PBE gives the hexagonal Rb3As (0001) surface (5.4 Å thick film) a specific surface energy of 0.17 J m⁻².
PBEsol gives the Pd (111) surface (Fm-3m, #225) (13.4 Å thick film) a specific surface energy of 1.65 J m⁻². When Pd (fcc, Fm-3m) is measured, the mean surface energy is 2.1 J/m².
PBE predicts that the (110) surface of CoNiAl2 (P4/mmm) (4.1 Å film) has a specific surface energy of 1.88 J m⁻².
PET-OMat-S (machine-learned potential) gives the D022-Ga3Ti (100) surface (3.8 Å thick film) a specific surface energy of 1.28 J m⁻².
PET-OMAD-S (machine-learned potential) gives the alpha-Ti (11-20) surface (10.3 Å thick film) a specific surface energy of 2.00 J m⁻². Experimentally, Ti (P63/mmc) has a mean surface energy of 1.7 J/m².
LDA predicts that the TiO2 (10-11) surface (P3221, #154) (3.9 Å thick film) has a specific surface energy of 0.56 J m⁻². When TiO2 (rutile, P42/mnm) is measured, the mean surface energy is 2.2 J/m² (anhydrous surface).
PBEsol predicts that the (110) surface of B2 RuAl (Pm-3m) (8.5 Å film) (remark: doubtful: it includes the strain energy of another functional's geometry) has a specific surface energy of 2.50 J m⁻².
PBEsol predicts that the (100) surface of RuPdGe2 (P21) (9.7 Å film) has a specific surface energy of 1.11 J m⁻².
r2SCAN predicts that the Cu2Ni (110) surface (Fm-3m, #225) (7.5 Å thick film) has a specific surface energy of 1.47 J m⁻².
PBEsol gives the C40 TaSi2 (0001) surface (10.9 Å thick film) a specific surface energy of 2.63 J m⁻².
EAM (force field) gives the (11-20) surface of FePtNi2 (P-6m2) (3.9 Å film) a specific surface energy of 2.30 J m⁻².
MACE-MPA-0 (machine-learned potential) predicts that the Fe (111) surface (Fm-3m, #225) (15.7 Å thick film) has a specific surface energy of 2.41 J m⁻². Experimentally, Fe (phase not stated) has a mean surface energy of 1.95 J/m² (crystal-vapor).
optB88-vdW predicts that the LiC (100) surface (Immm, #71) (7.3 Å thick film) (remark: doubtful: it includes the strain energy of another functional's geometry) has a specific surface energy of 0.75 J m⁻².
PBEsol gives the Sn2CuAuPd (11-20) surface (P3m1, #156) (4.4 Å thick film) a specific surface energy of 0.79 J m⁻².
PBE+D3(BJ) gives the zinc-blende CdSe (110) surface (13.1 Å thick film) (remark: doubtful: it includes the strain energy of another functional's geometry) a specific surface energy of 0.44 J m⁻².
PET-OMat-S (machine-learned potential) predicts that the NiPtSi2 (010) surface (Pmc21, #26) (17.6 Å thick film) has a specific surface energy of 1.83 J m⁻².
PBEsol gives the MoHfCN (11-20) surface (P3m1, #156) (4.5 Å thick film) a specific surface energy of 2.94 J m⁻².
PBEsol predicts that the TiZrO4 (001) surface (P21, #4) (10.1 Å thick film) has a specific surface energy of 2.34 J m⁻².
PBEsol gives the (110) surface of LiRh2As (Fm-3m) (8.3 Å film) a specific surface energy of 1.24 J m⁻².
WC gives the MnP-type PtGe (010) surface (Pnma, #62) (3.7 Å thick film) (remark: doubtful: it includes the strain energy of another functional's geometry) a specific surface energy of 1.09 J m⁻².
PET-MAD-S 1.6 (machine-learned potential) gives the Sc2YN3 (010) surface (Immm, #71) (4.7 Å thick film) a specific surface energy of 1.16 J m⁻².
PBE gives the (001) surface of rock-salt TiN (Fm-3m) (4.2 Å film) (remark: doubtful: it includes the strain energy of another functional's geometry) a specific surface energy of 1.27 J m⁻².
MACE-MPA-0 (machine-learned potential) predicts that the AlGaInSb3 (010) surface (Cm, #8) (13.3 Å thick film) has a specific surface energy of 0.42 J m⁻².
PBEsol gives the (010) surface of MgZn3O4 (Cm) (6.5 Å film) a specific surface energy of 1.13 J m⁻².